First-principles data

TlTaN2 [#166] by HSE06+D3 → formation energy -0.49 eV/atom
LiBaBi [Pnma] by r2SCAN → formation energy -1.03 eV/atom
neodymium oxide (Nd2O3) [#164] by r2SCAN+rVV10 → formation energy -3.67 eV/atom; vs experiment: formation enthalpy -442 kcal/mol (298 K)
TlIrCl6 [#216] by r2SCAN → formation energy -0.72 eV/atom
MgMnV4O6 [#156] by r2SCAN+U → formation energy -2.24 eV/atom
Cu2PO4 [C2/c] by r2SCAN → formation energy -1.49 eV/atom
BaAg2Pb2 [#139] by r2SCAN → formation energy -0.34 eV/atom
Rb2PtP2 [#63] by PBE → formation energy -0.32 eV/atom
LiSn4S8 [#164] by r2SCAN → formation energy -0.58 eV/atom
chromium phosphate (CrPO4) [#65] by r2SCAN+U → formation energy -2.18 eV/atom
ZrNi2ZnSb2 [#160] by r2SCAN → formation energy -0.51 eV/atom
BaGeB2O6 [#1] by PBE → formation energy -2.34 eV/atom
bismuth orthosilicate (Bi4Si3O12) [#217] by r2SCAN → formation energy -2.02 eV/atom
SrCdFe2O5 [#9] by r2SCAN+U → formation energy -1.95 eV/atom
Y2Mn3P2O2 [#63] by r2SCAN+rVV10 → formation energy -1.95 eV/atom
Be3NbN3 [#164] by r2SCAN → formation energy -1.22 eV/atom